r2SCAN+rVV10 run on CoSi2(111) (bare, Si-Co-Si termination), surface Si atom (bonded to 3 Co and Si, and to C of the adsorbate; level with the adsorbate-free surface's top heavy atom) beside intact adsorbed MgCp2, surface coverage 0.91 nm⁻² (remark: partly dissociated, with a bond stretched by over 18%) finished: min. Si-Co bond distance = 2.27 Å, longest Si–Co bond length = 2.29 Å, silicon–silicon bond length = 2.57 Å, Si(surface)-C(adsorbate) bond distance = 2.15 Å